DFT results

According to r2SCAN, HfCrP (hafnium chromium phosphide) (P-62m) has a mean atomic volume of 14.1 Å3/atom.
At the r²SCAN+rVV10 level, a hafnium substitutional on bismuth in BiAlF6 (bismuth aluminum fluoride) (R-3) (1 out of 4) shows a substitution energy of -3.49 eV.
According to MACE-MPA-0 (machine-learned potential), a neutral Te-on-Co antisite in CoGeTe (Pbca) (24-atom cell, from the pure elements) has an E_form of 2.52 eV.
According to TM, Ta4CdRh11 (P4/mmm) (middle pair) has a density of states N(E) averaged over approximately EF ± 0.4 eV of 0.588 states/eV per atom.
According to MS1, the (010) facet of Pt2B (platinum boride) (Fddd) (4.3 Å thick film) (remark: doubtful) has a density of states N(E) averaged over approximately EF ± 0.2 eV of 0.673 states/eV per atom.
According to r²SCAN+D3(BJ)-ATM, the neutral oxygen self-interstitial in SrCu2B2O6 (I4/mcm) (pure-element reservoirs, 44-atom supercell) (remark: not the ground state; doubtful: it includes the strain energy of another functional's geometry) has an E_form of 0.84 eV.
According to HSE06, the (110) surface of La8Zn (I4/mmm) (15.1 Å film) has a work function φ of 2.86 eV.
According to PBEsol, distrontium stannate(110) surface (Cmce) (7.8 Å thick film) has a surface energy of 1.10 J/m2.
At the MACE-MPA-0 (machine-learned potential) level, the (100) facet of Ag-Cu compound Ag2Cu7 (C2/m) (10.4 Å thick film) shows a surface energy of 1.16 J/m2.
At the MS0 level, a copper substitutional on rhodium (13-fold site) in Mo-Rh-Al compound MoRh3Al2 (P4/mmm) (1 out of 12) (remark: doubtful: it includes the strain energy of another functional's geometry) shows a substitution energy of 1.64 eV.
At the MACE-MPA-0+D3(BJ) (machine-learned potential) level, the neutral oxygen vacancy (next to 3 Sc and 1 Y) in Y4Sc2O9 (yttrium scandium oxide) (C2/m) (pure-element reservoirs, 30-atom supercell) shows an E_form of 6.03 eV.
According to BEEF-vdW, InGaAl5P7 (indium gallium aluminum phosphide) (R3m) has a calculated widest gap in the density of states around EF of 1.332 eV and a calculated electronic gap between occupied and empty levels of 1.332 eV.
According to PBEsol, CaPdSnGe (calcium palladium tin germanide) (Cmc21) has a heat of formation of -0.68 eV atom⁻¹.
According to PBEsol, the (11-20) surface of Mg4Pt2PdAg (R-3m) (4.5 Å film) (remark: doubtful) has a density of states N(E) averaged over approximately EF ± 0.2 eV of 0.386 states/eV per atom.
At the r2SCAN level, the (110) facet of Zr3ZnN (zirconium zinc nitride) (Cmcm) (6.4 Å thick film) shows a work function φ of 3.25 eV.
At the r2SCAN level, the (001) facet of Rh-Pt compound Rh5Pt4 (I4/mmm) (7.7 Å thick film) shows a density of states N(E) averaged over approximately EF ± 0.2 eV of 1.661 states/eV per atom.